Crystal	Functional	Remark	VBO (film − the substrate) [eV]	CBO (film − the substrate) [eV]
orthorhombic LaYO3 (100)/tetragonal ThOTe (001) interface	r²SCAN+rVV10 with HSE06 band edges	-	-1.25	4.56
hexagonal ZnO (0001)A/cubic BAs (111)B interface	r²SCAN+rVV10 with HSE06 band edges	-	-2.20	-1.44
cubic CdF2 (110)/tetragonal AgAlS2 (110) interface, fit 3	r²SCAN+rVV10 with HSE06 band edges	-	-3.52	-1.48
hexagonal BaTiSi3O9 (0001)/tetragonal Bi2O2Te (112) interface	r²SCAN+rVV10 with HSE06 band edges	-	-3.05	1.81
F-43m ZnTe(100) on Pm-3m SrTiO3(100)	r²SCAN+rVV10 with HSE06 band edges	-	2.06	0.763
tetragonal CaMoO4 (001)/orthorhombic Sb2S3 (100) interface	r²SCAN+rVV10 with HSE06 band edges	-	-2.55	0.483
tetragonal ZrO2 (100)/tetragonal KAgO (110) interface	r²SCAN+rVV10 with HSE06 band edges	-	0.0463	2.78
trigonal La2O3 (0001)/tetragonal TlInSe2 (100) interface, fit 2	r²SCAN+rVV10 with HSE06 band edges	-	-1.61	2.72
trigonal SiO2 (10-10)/orthorhombic Mg2PN3 (100) interface	r²SCAN+rVV10 with HSE06 band edges	-	-3.43	-0.720
cubic PbS (100)/cubic InAs (110) interface, fit 2	r²SCAN+rVV10 with HSE06 band edges	-	-0.142	0.0102
R-3m CsICl2(01-12) on F-43m GaAs(110)	r²SCAN+rVV10 with HSE06 band edges	-	-0.966	0.935
cubic CsH (100)/hexagonal ZnO (10-10) interface	r²SCAN+rVV10 with HSE06 band edges	-	0.449	1.15
Pm-3m BaZrO3(100) on P42/nmc Zn3P2(001)	r²SCAN+rVV10 with HSE06 band edges	-	-3.39	0.116
rhombohedral NaYS2 (0001)/rhombohedral Al2O3 (0001) interface	r²SCAN+rVV10 with HSE06 band edges	-	1.10	-3.92
rhombohedral KHoS2 (10-11)/cubic La2O3 (110) interface	r²SCAN+rVV10 with HSE06 band edges	4f levels left out	1.48	-0.246
cubic HoAuSn (110)/cubic BP (110) interface	r²SCAN+rVV10 with HSE06 band edges	4f levels left out	0.937	-0.973